DFT results

SrAg5Se4 (Immm), (100) surface, 8.4 Å film | LDA | VBM depth below vacuum: 4.66 eV
Ti2VSn (P4/mmm) | PBEsol | Debye temperature from elastic constants: 393.9 K
Y6Mg3ZnGa2 (Cm) | SevenNet-l3i5 (machine-learned potential) | enthalpy of formation: -0.34 eV/atom
Nb4Co3Ni3Al2 (Pm) | BEEF-vdW | atomic volume: 13.5 A^3/atom
Pb6S5Te (C2/m), (100) surface, film 10.4 angstroms in thickness | AM05 | conduction band minimum below the vacuum level: 3.12 eV
ScAuAg (P4/nmm) | PBEsol | bulk elastic modulus: 118 GPa
1T-PtS2, vanadium atom occupying a platinum lattice site, 25% V doping | HSE06+D3(BJ) (remark: doubtful: the moment doesn't fit the electron count, so bands are partly filled on this k-mesh) | calculated width of the largest electronic gap close to EF: 0.403 eV | calculated highest occupied to lowest unoccupied eigenvalue gap: 0.000 eV | net magnetic moment of the simulation cell (spin only): 1.518 Bohr magnetons | max. atomic spin moment ms: 1.705 Bohr magnetons [measured: undoped PtS2 (P-3m1): band gap = 0.95 eV]
VPdTe4 (Cm), 2D sheet, 1L | r²SCAN+D3(BJ) | net spin moment: 0.19 μ_B/atom
FeIr2Rh (Pmm2), (110) surface, film 4.3 angstroms in thickness | r2SCAN (remark: not the ground state) | net spin moment: 0.83 μ_B/atom
PrAu2In (Fm-3m) | LDA | net spin moment: 0.52 μ_B/atom
hexagonal Ga2S3, antimony atom occupying a sulfur lattice site (site 1 of 3), 1/18 substitution | r2SCAN (remark: doubtful: the moment doesn't fit the electron count, so bands are partly filled on this k-mesh) | calculated width of the largest electronic gap close to EF: 0.901 eV | calculated highest occupied to lowest unoccupied eigenvalue gap: 0.000 eV [measured: undoped Ga2S3 (Cc): band gap = 3.2 eV]
L12 VPd3, indium atom occupying a vanadium lattice site, 1/8 substitution | PET-OMat-S (machine-learned potential) | substitutional energy: -1.01 eV
Sc4Rh2CuZn (R-3m), (10-10) surface, 5.3 Å film | HSE06 (remark: doubtful: it includes the strain energy of another functional's geometry) | surface formation energy: 1.56 J/m2
Mg2ScSn (P4/mmm), antimony atom occupying a tin lattice site, 1/8 substitution | PET-OMAD-S (machine-learned potential) | substitutional energy: -0.16 eV
MgIrNiGa (F-43m) | MS0 | near-Fermi-level density of states (DOS, window half-width ≈ 0.4 eV): 0.401 states/eV per atom
Y2Ir3Rh (R-3m), ruthenium atom occupying a rhodium lattice site, 1/4 substitution | PBEsol | substitutional energy: 0.67 eV
In5GaAsSb5 (P3m1), selenium atom occupying an arsenic lattice site, 1/4 substitution | PBEsol | substitutional energy: -0.25 eV
In5As4Sb (Cm), neutral indium-site vacancy (next to 4 As), relative to the pure elements, supercell of 30 atoms | PBEsol (remark: doubtful) | E_form: 3.09 eV
Ti3Co5B2 (P4/mbm), neutral titanium-site vacancy (8-fold site), 40-site supercell | BLYP | near-Fermi-level density of states (DOS, window half-width ≈ 0.4 eV): 0.651 states/eV per atom
CuO (P42/mmc) | r2SCAN | lattice parameter a: 2.894 Å | cell parameter along the c axis: 5.125 Å | D_calc: 6.155 g/cm3 | mean nearest-neighbour distance: 1.933 Å | Cu–neighbour distance averaged over the 4 closest atoms: 1.933 Å [measured: CuO (monoclinic, C2/c): density = 6.4 g/cm³ (298 K)]
Cs4CrTe4 (I-42m), (110) surface, film 10.6 angstroms in thickness | PBEsol | conduction band minimum below the vacuum level: 2.99 eV
Al2VO5 (Cmcm), (010) surface, film 9.3 angstroms in thickness | r²SCAN+D3(BJ)-ATM (remark: doubtful: it includes the strain energy of another functional's geometry) | surface formation energy: 1.32 J/m2
MoP (I41md), (110) surface, 4.5 Å film | r2SCAN | near-Fermi-level density of states (DOS, window half-width ≈ 0.2 eV): 0.855 states/eV per atom
Sc3CuO6 (P-1) | r2SCAN | atomic volume: 10.9 A^3/atom